With HSE06, we obtain for rhombohedral CdMgS4Zn2 in R3m a computed smallest direct gap of 2.790 eV.